compound, symmetry, case, functional, remark, result
MgSiAsP, Cc, Nb on the Si site, r2SCAN with HSE06 band edges, -, emission FWHM at 300 K for electron capture in charge state +1 0.21 eV
YCu2O4, C2/c, "(111) slab, terminated by Cu over O, from the bulk band edges", r²SCAN, -, ionization potential (IP) 4.83 eV
Sr3BiP, Pnma, "(001) slab, terminated by 2 Sr over Sr, from the bulk band edges", r2SCAN+rVV10, -, electron affinity 1.99 eV
SrCuScS3, Cmcm, self-trapped electron, r²SCAN, no self-trapped carrier was found, self-trapping energy E_ST 0.00 eV